Crystal; System; Theory; Mean bond length from Ru to the ligand's ring N [Å]; Mean bond length from Ru to hydroxide [Å]; Mean bond length from Ru to water [Å]; Number of hydrogen bonds donated to the outer waters; Number of hydrogen bonds accepted from the outer waters
aqueous-phase [Ru(CH2N5)(CH3N5)(OH)2(H2O)2]; "octahedral, doublet, ligand bound by 2 ring N, protonated at ring N; ligand, in any protonation state: 5-aminotetrazolate"; B3LYP-D4/C-PCM with 12 explicit outer waters; 2.064; 1.986; 2.109; 4; 7